Relaxed structures from a DFT study of interstitial H near the interface of HfSiO4 on Si(001)

They can include metastable forms and reference structures, such as a clean host or a free molecule. Learned potentials proposed many of the starting structures, and made any amorphous part.

A periodic cell (H5Hf19O88Si123, charge -1), relaxed in r2SCAN:
235
Lattice="10.8885 0 0 0 10.8885 0 -1.2979 0.0441 32.6726" pbc="T T T"
O 9.268 1.408 0.146
O 1.214 3.924 0.084
O 3.592 6.818 0.094
Si 0.258 5.217 0.447
Si 4.823 5.773 0.436
Si 5.654 10.239 0.489
Si 8.131 2.491 0.624
Si 10.372 0.323 0.696
Si 2.522 7.928 0.697
Si 7.452 8.643 0.656
Si 2.288 2.871 0.762
Si 9.343 4.172 1.735
Si 6.505 1.242 1.777
Si 6.454 6.863 1.8
Si 3.832 9.52 1.846
Si 3.852 4.147 1.908
Si 9.202 9.568 1.909
Si 1.045 1.406 2.058
Si 1.109 6.72 2.06
Si 7.896 5.479 3.088
Si 5.203 2.685 3.153
Si 10.57 8.163 3.231
Si 2.475 10.879 3.234
Si 7.865 0.024 3.296
Si 10.587 2.842 3.298
Si 5.12 8.146 3.276
Si 2.509 5.424 3.386
Si 6.571 4.084 4.503
Si 3.815 1.382 4.576
Si 9.234 1.423 4.613
Si 9.195 6.811 4.567
Si 1.09 9.52 4.575
Si 6.498 9.528 4.62
Si 1.086 4.099 4.69
Si 3.827 6.822 4.699
Si 10.622 0.028 5.923
Si 5.223 5.426 5.944
Si 5.15 0.022 5.962
Si 2.451 2.707 5.983
Si 7.884 2.768 5.961
Si 10.58 5.487 5.964
Si 2.431 8.194 5.99
Si 7.865 8.165 5.963
Si 1.082 1.354 7.339
Si 6.522 1.391 7.303
Si 3.827 4.092 7.3
Si 9.244 4.114 7.338
Si 1.057 6.836 7.323
Si 6.535 6.798 7.349
Si 9.254 9.55 7.28
Si 3.794 9.559 7.346
Si 7.888 0.015 8.639
Si 2.447 5.465 8.638
Si 2.437 0.015 8.72
Si -0.279 2.738 8.685
Si 5.175 2.746 8.67
Si 7.896 5.458 8.722
Si -0.289 8.203 8.668
Si 5.158 8.177 8.691
Si 3.828 1.399 10.035
Si 9.219 1.37 10.024
Si 1.11 4.113 10.019
Si 3.774 6.816 10.04
Si 9.257 6.851 10.047
Si 6.547 9.548 10.031
Si 6.513 4.092 10.066
Si 1.066 9.527 10.059
Si 5.191 0.036 11.382
Si 7.853 2.7 11.416
Si 2.496 2.783 11.383
Si -0.248 5.487 11.369
Si 5.144 5.472 11.404
Si 2.423 8.166 11.428
Si 7.891 8.192 11.42
Si -0.315 10.896 11.376
Si 1.103 1.384 12.628
Si 9.248 4.117 12.66
Si 3.835 9.558 12.714
Si 6.493 1.355 12.844
Si 3.833 4.125 12.823
Si 1.071 6.806 12.822
Si 6.498 6.833 12.762
Si 9.234 9.561 12.8
Si -0.233 2.759 13.929
Si 2.447 0.047 13.993
Si 7.858 5.406 14.04
Si 5.173 8.247 14.138
Si 5.159 2.751 14.234
Si 2.471 5.479 14.2
Si -0.32 8.176 14.162
Si 7.853 10.866 14.212
Si 9.315 1.454 15.301
Si 1.053 4.044 15.412
Si 9.088 6.828 15.434
Si 1.156 9.571 15.386
Si 3.673 1.386 15.494
Si 3.858 6.876 15.544
Si 6.607 4.08 15.572
Si 6.525 9.495 15.684
Si -0.121 0.197 16.599
Si -0.495 5.311 16.587
Si 5.623 5.879 16.71
Si 8.355 2.975 16.803
Si 2.735 8.535 16.809
Si 4.902 10.797 16.814
Si 2.019 2.454 16.871
Si 7.322 7.546 16.897
O 9.364 4.209 17.244
O 0.91 1.279 17.354
O 3.848 9.65 17.498
H 9.995 10.326 17.61
O 0.318 6.19 17.676
O 5.367 0.822 18.096
O 8.186 2.069 18.114
H 5.246 5.515 18.097
O 2.38 3.008 18.343
O 2.055 8.22 18.257
O 7.622 7.535 18.505
Hf 0.569 7.195 19.313
O 3.153 0.665 19.585
Si 4.784 1.018 19.592
O -0.355 0.482 19.797
O 9.889 8.585 19.751
Hf 3.188 9.437 19.884
Hf 8.819 1.753 19.982
Hf 1.51 2.131 19.968
O 9.814 5.915 20.023
O 4.16 7.751 20.007
O 5.089 2.474 20.197
O -0.111 3.3 20.162
O 4.337 5.072 20.226
O 7.489 0.419 20.317
O 1.951 6.292 20.312
O 1.246 9.252 20.292
Hf 8.225 7.305 20.388
O 8.328 3.679 20.471
Si -0.256 9.876 20.473
O 5.193 10.564 20.469
Si 3.531 6.408 20.7
Si 9.72 4.424 20.75
Si 4.247 3.646 20.987
O 2.703 3.205 21.064
O 7.569 9.007 21.272
Si 6.603 10.387 21.46
O 7.029 6.234 21.657
O 1.38 0.965 21.796
O 3.161 9.763 21.996
O -0.652 9.934 22.029
O 9.322 1.684 22.108
O 9.979 4.779 22.322
O 3.654 6.633 22.273
O 9.275 7.39 22.353
O 4.905 3.896 22.479
Si 2.656 0.313 22.625
O 5.707 9.274 22.613
O 6.913 0.59 22.674
O 3.824 1.367 22.855
Si 8.028 1.682 23.151
Hf 7.319 8.024 23.207
Hf -0.195 0.393 23.311
Hf 6.542 5.043 23.349
Si 9.656 6.082 23.251
O 7.353 3.132 23.387
Hf 4.119 8.213 23.364
O 5.712 6.982 23.92
O 2.097 8 24.022
O 1.826 10.898 23.981
O 8.231 5.929 24.06
Hf 4.52 2.694 24.179
O 0.01 6.273 24.24
O 8.93 1.011 24.367
O 7.788 9.184 24.634
O -0.26 9.978 24.881
O 5.602 1.324 25.017
Si 1.317 6.904 24.95
O 5.581 4.385 25.15
O 3.952 9.277 25.203
O 2.956 3.162 25.267
O 2.364 5.709 25.314
Hf 1.76 9.579 25.682
Hf 8.878 10.279 25.83
Si 2.467 4.376 26.228
O 0.967 7.819 26.234
Si 5.938 1.108 26.566
O 1.411 0.33 26.665
Si 4.478 9.329 26.748
O 7.487 0.715 26.835
O 1.025 4.184 26.962
O -1.012 0.807 27.116
O 5.546 8.161 27.1
O 5.114 10.748 27.122
Hf 5.67 4.428 27.21
O 5.673 2.505 27.305
O 8.925 8.952 27.302
O 3.543 4.546 27.46
O 3.09 9.238 27.574
O 7.575 4.799 27.695
Si 0.375 0.545 27.913
O 1.103 1.925 28.56
O 5.114 6.117 28.643
Si 5.737 7.621 28.643
H 0.81 10.13 28.553
Hf 8.415 1.088 28.7
O 9.491 3.22 28.751
Hf 0.554 3.997 28.805
Si 8.438 8.8 28.823
Si 8.612 4.625 28.926
O -0.934 5.592 29.048
O 7.326 7.61 29.002
O 3.553 0.816 29.131
O 7.802 10.192 29.317
O -0.727 0.58 29.492
O 5.236 3.787 29.558
O 1.586 5.641 29.644
O 4.855 8.524 29.629
Si 2.322 1.645 29.679
Hf 3.639 4.993 29.716
O -1.097 8.478 29.748
Hf 3.309 9.75 29.744
O 7.152 2.033 29.839
O 2.413 3.261 29.983
O 1.642 8.628 30.038
O 7.71 4.539 30.284
Si 6.545 3.381 30.426
Hf 0.18 6.999 30.376
O 1.657 0.547 30.705
Hf 0.146 10.092 30.666
O 3.969 5.375 31.602
O 3.922 10.244 31.611
O -0.963 6.067 31.715
O 6.137 3.214 31.982
H 6.574 8.301 31.953
O 0.333 8.387 32.067
O -0.999 10.695 32.118
H 1.692 2.196 32.355

A periodic cell (H5Hf19O88Si123, charge +1), relaxed in r2SCAN:
235
Lattice="10.8885 0 0 0 10.8885 0 -1.2979 0.0441 32.6726" pbc="T T T"
O 1.302 4.037 0.028
O 9.287 1.412 0.053
O 3.754 6.833 0.13
Si 0.28 5.264 0.468
Si 4.907 5.733 0.526
Si 10.42 0.357 0.644
Si 8.169 2.494 0.613
Si 2.665 7.948 0.625
Si 5.926 10.465 0.606
Si 2.344 2.955 0.734
Si 7.532 8.684 0.697
Si 9.384 4.193 1.71
Si 3.936 9.633 1.703
Si 6.544 6.881 1.807
Si 9.292 9.621 1.925
Si 6.66 1.342 1.979
Si 1.095 1.46 1.994
Si 3.894 4.164 1.972
Si 1.19 6.799 2.007
Si 7.974 5.511 3.101
Si 2.55 0.046 3.161
Si 5.258 2.749 3.244
Si 5.189 8.232 3.21
Si 10.661 8.213 3.228
Si 10.64 2.869 3.275
Si 8.009 0.059 3.392
Si 2.554 5.495 3.386
Si 6.643 4.151 4.542
Si 3.858 1.402 4.585
Si 9.278 6.85 4.563
Si 1.18 9.581 4.552
Si 6.562 9.561 4.622
Si 9.345 1.479 4.669
Si 1.131 4.147 4.671
Si 3.895 6.906 4.664
Si -0.167 0.067 5.943
Si 5.277 5.503 5.94
Si 5.203 0.048 5.966
Si 2.495 2.749 5.972
Si 7.949 2.811 5.983
Si 10.635 5.518 5.969
Si 2.496 8.246 5.981
Si 7.926 8.19 5.959
Si 6.573 1.425 7.302
Si 3.877 4.141 7.281
Si 1.117 6.875 7.311
Si 9.315 9.585 7.269
Si 1.152 1.399 7.361
Si 9.3 4.155 7.358
Si 6.592 6.841 7.361
Si 3.85 9.593 7.357
Si 7.938 0.042 8.634
Si 2.494 5.498 8.633
Si 2.495 0.049 8.733
Si -0.232 2.769 8.698
Si 5.219 2.785 8.657
Si 7.94 5.489 8.734
Si -0.241 8.23 8.661
Si 5.207 8.209 8.702
Si 3.881 1.436 10.036
Si 9.258 1.395 10.028
Si 1.155 4.147 10.023
Si 3.817 6.841 10.044
Si 9.302 6.884 10.05
Si 6.594 9.58 10.036
Si 6.55 4.12 10.068
Si 1.107 9.554 10.057
Si -0.284 0.022 11.377
Si 5.231 0.063 11.385
Si 7.883 2.72 11.418
Si 2.534 2.805 11.383
Si -0.212 5.514 11.371
Si 5.175 5.49 11.411
Si 2.456 8.187 11.428
Si 7.927 8.214 11.424
Si 1.138 1.399 12.62
Si 9.28 4.139 12.655
Si 3.865 9.581 12.711
Si 3.86 4.141 12.831
Si 1.101 6.829 12.828
Si 6.526 6.855 12.764
Si 9.263 9.577 12.807
Si 6.523 1.376 12.852
Si -0.203 2.769 13.914
Si 2.466 0.057 13.997
Si 7.88 5.418 14.037
Si 5.188 8.264 14.139
Si 5.172 2.756 14.242
Si 2.489 5.488 14.204
Si -0.296 8.19 14.173
Si 7.875 10.879 14.216
Si 9.35 1.465 15.287
Si 1.068 4.046 15.411
Si 9.108 6.835 15.437
Si 1.175 9.588 15.404
Si 3.678 1.39 15.509
Si 3.872 6.883 15.545
Si 6.62 4.089 15.563
Si 6.532 9.516 15.687
Si -0.108 0.213 16.615
Si -0.494 5.295 16.581
Si 5.636 5.882 16.707
Si 8.363 2.972 16.773
Si 2.74 8.526 16.822
Si 4.893 10.794 16.834
Si 2.022 2.462 16.888
Si 7.322 7.559 16.866
O 9.369 4.196 17.254
O 0.906 1.293 17.419
O 3.848 9.636 17.541
H 9.991 10.337 17.61
O 0.335 6.159 17.678
O 5.323 0.833 18.123
O 8.172 2.025 18.063
H 5.27 5.533 18.103
O 2.061 8.201 18.285
O 2.376 3.009 18.372
O 7.594 7.553 18.489
Hf 0.546 7.165 19.304
O 3.088 0.633 19.611
Si 4.719 0.994 19.608
O -0.396 0.439 19.823
O 9.862 8.545 19.764
Hf 8.761 1.711 19.922
Hf 1.444 2.075 19.915
Hf 3.147 9.402 19.871
O 9.749 5.873 19.973
O -0.207 3.226 20.093
O 4.102 7.725 20.13
O 7.437 0.372 20.285
O 5.014 2.433 20.255
O 4.25 5.037 20.259
Hf 8.193 7.283 20.337
O 1.214 9.225 20.324
O 8.232 3.625 20.399
O 1.878 6.266 20.364
Si -0.292 9.835 20.492
O 5.13 10.516 20.461
Si 9.632 4.366 20.659
Si 3.452 6.364 20.767
Si 4.136 3.604 21.001
O 2.599 3.147 21.07
O 7.56 8.975 21.261
Si 6.557 10.334 21.412
O 6.97 6.217 21.646
O 1.285 0.933 21.86
O 9.226 1.658 22.114
O 3.1 9.749 22.058
O -0.706 9.891 22.056
O 9.853 4.677 22.241
O 3.571 6.551 22.349
O 9.226 7.329 22.339
O 4.784 3.871 22.504
O 6.816 0.534 22.639
O 5.695 9.205 22.572
Si 2.558 0.279 22.693
O 3.707 1.357 22.919
Si 7.897 1.651 23.108
Si 9.582 5.975 23.174
Hf 7.294 7.978 23.18
Hf -0.294 0.405 23.279
Hf 6.452 5.045 23.278
Hf 4.086 8.206 23.321
O 7.17 3.064 23.377
O 5.692 6.942 23.903
O 8.182 5.835 24.026
O 0.012 6.089 24.075
O 2.057 7.956 24.076
O 1.727 10.878 24.074
Hf 4.491 2.65 24.179
O 8.762 0.984 24.361
O 7.759 9.065 24.721
Si 1.215 6.789 24.866
O -0.382 10.044 24.935
O 5.492 1.169 25.009
O 4.057 9.318 25.084
O 5.54 4.341 25.166
O 2.306 5.665 25.291
O 2.976 3.131 25.379
Hf 1.598 9.39 25.654
Hf 8.743 10.326 25.771
O 0.653 7.681 26.087
Si 2.461 4.393 26.259
Si 5.748 1.023 26.558
Si 4.338 9.212 26.676
O 7.318 0.741 26.916
O 9.768 1.196 26.985
O 1.034 4.2 27.04
Hf 5.555 4.328 27.159
O 5.426 8.101 27.153
O 2.884 8.885 27.233
O 1.1 10.603 27.17
O 5.419 2.424 27.268
O 4.955 10.666 27.251
O 3.542 4.698 27.476
O 8.753 9.432 27.589
Si 0.156 0.736 27.836
O 7.45 4.665 27.755
O 1.121 1.922 28.456
Hf 8.382 1.116 28.605
H 1.729 8.616 28.665
Si 5.554 7.828 28.766
O 9.376 3.07 28.877
Hf 0.512 3.996 28.857
Si 8.492 4.493 28.966
O -1.088 5.49 29.037
Si 8.225 8.963 29.039
O 4.779 6.473 29.109
O 7.162 7.738 29.061
O -0.692 0.28 29.205
O 3.762 1.184 29.26
O 1.095 8.552 29.412
O 5.148 3.886 29.508
O 4.944 9.09 29.57
O 7.463 10.359 29.559
Si 2.312 1.673 29.665
O 6.771 1.871 29.705
O 1.438 5.656 29.684
Hf 3.529 5.09 29.828
Hf 5.314 0.091 29.869
O 2.248 3.297 29.972
O 9.477 8.551 29.994
O 7.634 4.342 30.334
Hf -0.086 6.968 30.273
Si 6.363 3.32 30.41
O 1.626 0.579 30.628
Hf 0.249 10.045 30.686
O 4.765 0.123 31.7
O 3.956 5.21 31.703
O -1.102 6.124 31.729
O 0.608 8.341 31.856
O 6.029 3.056 31.956
H 6.632 8.43 31.96
O -0.98 10.72 32.02
H 1.768 2.295 32.326

A periodic cell (H5Hf19O88Si123, charge +1), relaxed in r2SCAN:
235
Lattice="10.8885 0 0 0 10.8885 0 -1.2979 0.0441 32.6726" pbc="T T T"
O 3.562 6.788 0.03
O 9.243 1.416 0.13
O 1.212 3.927 0.054
Si 4.815 5.765 0.434
Si 5.642 10.229 0.443
Si 0.251 5.202 0.473
Si 8.104 2.482 0.642
Si 7.441 8.634 0.623
Si 10.346 0.328 0.671
Si 2.289 2.878 0.746
Si 2.557 7.911 0.74
Si 9.326 4.167 1.735
Si 6.481 1.224 1.768
Si 6.446 6.863 1.788
Si 3.855 9.518 1.849
Si 3.847 4.144 1.906
Si 9.196 9.556 1.88
Si 1.047 1.392 2.022
Si 1.105 6.713 2.068
Si 7.886 5.479 3.086
Si 5.194 2.677 3.15
Si 10.562 8.165 3.225
Si 2.471 10.874 3.221
Si 7.861 0.013 3.278
Si 10.588 2.826 3.279
Si 5.132 8.142 3.283
Si 2.512 5.42 3.391
Si 6.566 4.078 4.498
Si 3.808 1.376 4.572
Si 9.229 1.415 4.598
Si 9.19 6.809 4.563
Si 1.086 9.518 4.568
Si 6.506 9.525 4.622
Si 1.082 4.088 4.679
Si 3.828 6.822 4.7
Si 10.619 0.026 5.916
Si 5.223 5.422 5.943
Si 5.149 0.019 5.957
Si 2.447 2.702 5.98
Si 7.884 2.762 5.951
Si 10.578 5.479 5.955
Si 2.428 8.192 5.987
Si 7.868 8.161 5.966
Si 1.078 1.351 7.337
Si 6.521 1.388 7.298
Si 3.825 4.088 7.298
Si 9.242 4.109 7.333
Si 1.055 6.829 7.316
Si 6.534 6.794 7.348
Si 9.255 9.547 7.279
Si 3.793 9.556 7.343
Si 7.887 0.013 8.637
Si 2.445 5.462 8.636
Si 2.436 0.013 8.717
Si -0.282 2.736 8.684
Si 5.176 2.744 8.666
Si 7.896 5.453 8.72
Si -0.288 8.199 8.665
Si 5.157 8.174 8.69
Si 3.829 1.398 10.031
Si 9.217 1.368 10.024
Si 1.108 4.111 10.02
Si 3.773 6.813 10.04
Si 9.257 6.849 10.045
Si 6.546 9.547 10.03
Si 6.513 4.09 10.065
Si 1.066 9.524 10.056
Si 5.19 0.035 11.382
Si 7.852 2.699 11.417
Si 2.498 2.78 11.381
Si -0.248 5.489 11.37
Si 5.144 5.47 11.404
Si 2.423 8.165 11.428
Si 7.892 8.191 11.419
Si -0.316 10.892 11.375
Si 1.107 1.378 12.626
Si 9.249 4.117 12.659
Si 3.833 9.557 12.716
Si 6.493 1.355 12.846
Si 3.832 4.122 12.824
Si 1.071 6.809 12.825
Si 6.497 6.834 12.761
Si 9.235 9.558 12.802
Si -0.225 2.758 13.921
Si 2.444 0.042 14.001
Si 7.857 5.407 14.039
Si 5.172 8.25 14.139
Si 5.155 2.747 14.236
Si 2.473 5.479 14.2
Si -0.317 8.179 14.171
Si 7.855 10.867 14.213
Si 9.327 1.454 15.293
Si 1.054 4.043 15.41
Si 9.089 6.828 15.436
Si 1.155 9.575 15.411
Si 3.668 1.382 15.503
Si 3.864 6.874 15.547
Si 6.602 4.083 15.568
Si 6.521 9.502 15.688
Si -0.118 0.212 16.619
Si -0.5 5.302 16.582
Si 5.627 5.878 16.719
Si 8.355 2.978 16.776
Si 2.743 8.527 16.818
Si 4.898 10.799 16.829
Si 2.019 2.46 16.877
Si 7.319 7.552 16.886
O 9.363 4.202 17.254
O 0.905 1.295 17.404
O 3.848 9.647 17.548
H 9.989 10.352 17.634
O 0.32 6.174 17.683
O 5.35 0.834 18.116
O 8.184 2.05 18.084
H 5.253 5.525 18.111
O 2.09 8.197 18.291
O 2.39 3.01 18.359
O 7.62 7.555 18.508
Hf 0.574 7.173 19.305
O 3.142 0.659 19.629
Si 4.773 1.018 19.61
O -0.321 0.473 19.838
O 9.906 8.577 19.777
Hf 3.188 9.423 19.848
Hf 8.829 1.747 19.92
Hf 1.507 2.115 19.935
O 9.792 5.904 20.015
O -0.132 3.277 20.137
O 5.08 2.464 20.241
O 4.134 7.749 20.159
O 7.511 0.409 20.304
O 4.312 5.07 20.28
O 1.915 6.262 20.348
O 1.269 9.245 20.326
O 8.306 3.65 20.447
Hf 8.235 7.313 20.357
Si -0.232 9.862 20.496
O 5.196 10.554 20.474
Si 9.698 4.402 20.717
Si 3.48 6.379 20.773
Si 4.217 3.63 21.011
O 2.679 3.176 21.081
O 7.598 9.011 21.282
Si 6.616 10.383 21.432
O 7.028 6.26 21.672
O 1.383 0.968 21.886
O 9.333 1.689 22.097
O 3.157 9.77 22.061
O -0.62 9.925 22.067
O 9.933 4.743 22.298
O 3.564 6.571 22.362
O 9.28 7.382 22.369
O 4.874 3.897 22.511
O 5.735 9.264 22.613
Si 2.67 0.313 22.703
O 6.906 0.59 22.652
O 3.832 1.375 22.911
Si 7.998 1.714 23.077
Si 9.631 6.042 23.227
Hf 7.332 8.024 23.195
Hf -0.173 0.447 23.265
Hf 6.519 5.072 23.319
Hf 4.113 8.218 23.304
O 7.318 3.143 23.351
O 5.719 6.992 23.9
O 1.857 0.04 24.102
O 8.222 5.913 24.067
O 2.055 8.014 24.105
Hf 4.544 2.704 24.201
O 0.009 6.18 24.205
O 8.88 1.051 24.331
O 7.842 9.16 24.696
Si 1.256 6.861 24.944
O -0.251 10.105 24.95
O 5.63 1.304 25.025
O 3.993 9.258 25.133
O 5.609 4.384 25.179
O 2.969 3.176 25.301
O 2.37 5.752 25.352
Hf 1.771 9.481 25.697
Hf 8.838 10.454 25.698
Si 2.498 4.408 26.244
O 0.764 7.787 26.201
Si 5.894 1.09 26.58
Si 4.548 9.247 26.661
O 7.463 0.723 26.882
O -1.037 1.147 26.965
O 1.047 4.248 26.979
O 5.667 8.122 27.008
H -0.904 8.325 27.012
O 5.113 10.686 27.104
Hf 5.707 4.403 27.216
O 1.209 10.599 27.238
O 5.604 2.472 27.325
O 9.231 8.904 27.288
O 3.58 4.582 27.468
O 3.168 9.064 27.474
O 7.635 4.672 27.737
Si 0.228 0.752 27.846
O 1.142 1.988 28.423
O 5.205 6.116 28.626
Si 5.83 7.613 28.565
Hf 8.43 1.13 28.661
Hf 0.604 4.062 28.825
Si 8.561 8.754 28.84
O 9.561 3.159 28.892
O 7.443 7.586 28.88
Si 8.65 4.565 28.994
O 3.536 0.808 29.064
O -0.915 5.569 29.073
O 7.895 10.166 29.142
O -0.59 0.267 29.191
O 5.267 3.78 29.549
O 4.984 8.563 29.536
Si 2.327 1.671 29.605
Hf 3.698 5.012 29.713
O 1.632 5.685 29.663
Hf 3.397 9.742 29.667
O 7.164 2.006 29.809
O -1.039 8.447 29.793
O 2.43 3.282 29.912
O 1.655 8.763 29.936
O 7.732 4.497 30.335
Si 6.55 3.353 30.445
Hf 0.234 6.982 30.468
O 1.579 0.67 30.647
Hf 0.227 10.091 30.764
O 3.878 10.226 31.549
O 3.987 5.379 31.59
O -0.944 6.085 31.736
H 6.564 8.279 31.922
O 6.102 3.162 31.971
O -1.088 10.763 31.997
O 0.404 8.425 32.071
H 1.712 2.235 32.329

A periodic cell (H5Hf19O88Si123, charge +1), relaxed in r2SCAN:
235
Lattice="10.8885 0 0 0 10.8885 0 -1.2979 0.0441 32.6726" pbc="T T T"
O 9.306 1.375 0.122
O 1.262 3.918 0.085
O 3.63 6.768 0.06
Si 0.274 5.174 0.491
Si 4.869 5.733 0.452
Si 8.164 2.442 0.621
Si 5.722 10.249 0.624
Si 10.424 0.302 0.669
Si 2.593 7.879 0.726
Si 7.493 8.625 0.696
Si 2.337 2.859 0.762
Si 9.358 4.133 1.741
Si 6.568 1.24 1.849
Si 6.49 6.834 1.815
Si 3.895 4.122 1.926
Si 3.87 9.488 1.887
Si 9.268 9.55 1.908
Si 1.093 1.378 2.042
Si 1.145 6.696 2.072
Si 7.929 5.452 3.104
Si 5.241 2.675 3.193
Si 10.615 8.147 3.248
Si 10.625 2.806 3.294
Si 5.162 8.109 3.307
Si 2.504 10.858 3.251
Si 7.939 10.888 3.325
Si 2.551 5.403 3.4
Si 6.608 4.072 4.533
Si 3.847 1.36 4.593
Si 9.284 1.407 4.64
Si 9.232 6.791 4.575
Si 1.124 9.504 4.598
Si 6.545 9.506 4.632
Si 1.118 4.075 4.689
Si 3.859 6.8 4.724
Si -0.226 0.011 5.949
Si 2.481 2.689 5.993
Si 7.923 2.751 5.978
Si 5.257 5.41 5.97
Si 10.615 5.465 5.969
Si 7.903 8.142 5.977
Si 2.465 8.178 6.009
Si 5.189 10.89 5.971
Si 6.553 1.377 7.314
Si 3.854 4.075 7.314
Si 1.085 6.819 7.332
Si 9.284 9.534 7.294
Si 1.117 1.343 7.359
Si 9.278 4.102 7.353
Si 6.567 6.786 7.367
Si 3.829 9.546 7.359
Si 2.474 5.452 8.649
Si -0.25 2.728 8.7
Si 5.204 2.732 8.679
Si 7.927 5.445 8.736
Si -0.261 8.187 8.679
Si 5.189 8.166 8.706
Si 2.472 10.892 8.734
Si 7.916 10.89 8.65
Si 3.857 1.391 10.048
Si 9.243 1.361 10.034
Si 1.134 4.107 10.032
Si 3.798 6.807 10.049
Si 6.573 9.542 10.044
Si 6.537 4.082 10.074
Si 9.283 6.844 10.061
Si 1.091 9.518 10.066
Si 5.218 0.029 11.395
Si 7.875 2.692 11.424
Si 2.52 2.775 11.391
Si -0.224 5.484 11.382
Si 5.167 5.465 11.411
Si 2.446 8.159 11.435
Si 7.915 8.188 11.431
Si -0.293 10.885 11.383
Si 1.121 1.379 12.63
Si 9.266 4.114 12.664
Si 3.854 9.553 12.72
Si 3.85 4.121 12.829
Si 1.09 6.81 12.834
Si 6.515 6.834 12.766
Si 9.253 9.558 12.812
Si 6.517 1.351 12.856
Si -0.218 2.752 13.928
Si 2.462 0.043 13.996
Si 7.876 5.41 14.04
Si 5.187 8.246 14.145
Si 5.173 2.746 14.235
Si 2.489 5.479 14.203
Si -0.301 8.18 14.179
Si 7.875 10.864 14.228
Si 9.339 1.456 15.315
Si 1.06 4.049 15.404
Si 9.1 6.831 15.442
Si 1.171 9.586 15.405
Si 3.681 1.385 15.495
Si 6.613 4.089 15.559
Si 3.873 6.873 15.551
Si 6.53 9.501 15.694
Si -0.093 0.219 16.631
Si -0.492 5.303 16.585
Si 5.634 5.875 16.717
Si 8.351 2.991 16.778
Si 2.748 8.53 16.81
Si 4.902 10.803 16.825
Si 2.036 2.475 16.861
Si 7.321 7.549 16.886
O 9.372 4.204 17.257
O 0.929 1.308 17.422
O 3.846 9.655 17.543
H 10.025 10.337 17.635
O 0.322 6.171 17.694
O 5.346 0.848 18.107
O 8.138 2.092 18.098
H 5.27 5.514 18.109
O 2.4 3.055 18.331
O 2.075 8.208 18.275
O 7.605 7.545 18.511
Hf 0.557 7.201 19.299
O 3.123 0.685 19.602
Si 4.755 1.036 19.593
O -0.406 0.515 19.8
O 9.869 8.591 19.754
Hf 3.161 9.448 19.826
Hf 8.767 1.793 19.938
Hf 1.48 2.15 19.884
O 9.789 5.93 20.031
O -0.166 3.296 20.137
O 4.122 7.774 20.107
O 5.066 2.477 20.232
O 4.295 5.079 20.232
O 7.462 0.431 20.301
O 1.905 6.305 20.349
O 1.224 9.307 20.269
Hf 8.216 7.317 20.359
Si -0.286 9.901 20.442
O 8.281 3.707 20.484
O 5.158 10.557 20.452
Si 9.691 4.433 20.739
Si 3.485 6.401 20.723
O 2.656 3.197 21.039
Si 4.196 3.65 20.99
O 7.562 9.017 21.27
Si 6.574 10.38 21.407
O 6.994 6.284 21.675
O 1.328 1.018 21.8
O 3.106 9.803 22.028
O -0.686 9.972 22.009
O 9.231 1.734 22.121
O 9.961 4.771 22.316
O 3.613 6.579 22.311
O 9.255 7.393 22.402
O 4.847 3.922 22.486
Si 2.619 0.372 22.612
O 5.671 9.242 22.584
O 6.848 0.546 22.654
O 3.815 1.384 22.883
Si 7.912 1.672 23.137
Hf -0.273 0.496 23.206
Hf 7.288 8.025 23.179
Hf 6.459 5.101 23.329
Si 9.621 6.054 23.261
Hf 4.07 8.212 23.287
O 7.121 3.05 23.422
O 5.677 6.993 23.915
O 1.965 7.972 23.916
O 1.768 0.113 23.993
O 8.193 5.866 24.053
Hf 4.698 2.63 24.165
O 8.831 1.014 24.349
O -0.032 6.202 24.289
O 7.733 9.14 24.691
O -0.336 10.01 24.809
Si 1.345 6.79 24.881
O 5.657 1.157 25.041
O 5.634 4.396 25.193
O 2.454 5.645 25.175
O 3.832 9.115 25.228
O 3.123 3.107 25.289
Hf 1.531 9.502 25.417
Hf 8.787 10.322 25.771
Si 2.6 4.36 26.169
O 1.111 7.699 26.219
Si 5.863 1.006 26.615
Si 4.517 9.164 26.691
O -0.992 1.071 26.922
O 1.141 4.207 26.902
O 7.413 0.601 26.975
O 5.668 8.1 27.065
O 1.327 10.569 27.07
O 4.973 10.639 27.111
Hf 5.742 4.362 27.223
O 5.576 2.43 27.279
O 9.055 9.142 27.346
O 3.633 4.628 27.427
H 2.577 8.221 27.604
O 7.672 4.608 27.744
O 3.255 8.902 27.741
Si 0.309 0.671 27.757
O 1.222 1.914 28.354
Si 5.887 7.622 28.645
Hf 8.499 1.013 28.682
Hf 0.667 4.017 28.748
O 5.23 6.133 28.702
O 9.636 3.092 28.87
O 7.491 7.612 28.925
Si 8.595 8.814 28.856
Si 8.702 4.482 28.987
O -0.458 0.166 29.12
O 3.632 0.799 29.123
O -0.869 5.495 29.069
O 5.3 3.752 29.531
O 7.979 10.175 29.476
Si 2.368 1.638 29.581
O 1.664 5.661 29.629
O 5.097 8.605 29.639
O 7.205 1.98 29.728
Hf 3.734 4.997 29.72
O -0.948 8.406 29.744
O 2.448 3.257 29.863
Hf 3.539 9.804 29.905
O 1.81 8.79 30.013
O 7.787 4.43 30.333
Si 6.591 3.299 30.412
Hf 0.202 6.9 30.457
O 1.645 0.64 30.638
Hf 0.291 10.032 30.737
O 4.018 5.331 31.603
O -0.97 6.031 31.737
O 3.994 10.329 31.72
O 6.148 3.079 31.939
O 0.428 8.342 32.047
H 6.568 8.322 31.968
O -0.969 10.744 32.019
H 1.747 2.218 32.334
